Simulation summary

1. Pt$_8$PdAl$_2$ (space group C2/m): WC D(E) averaged from about 0.4 eV below to about 0.4 eV above E$_F$ 0.723 states/eV per atom
2. Ta$_2$O$_5$ (space group Pmmn), Al$_{Ta}$ center, 25% Al-doped: PBEsol+SOC total spin moment per cell 2 μB, largest atomic spin magnetic moment 0.841 μB, maximum magnitude of the site-projected orbital moment 0.003 μB